First-principles data

- AlGa3In2Sb6 (No. 156): DFT (PBE) lowest optical phonon frequency at Γ (imaginary shown as negative) 24.64 cm^-1
- Al6WTi (No. 123), -2.4% (001) biaxial strain, out-of-plane dimension fixed: DFT (PBE) lowest optical phonon frequency at Γ (imaginary shown as negative) 136.4 cm^-1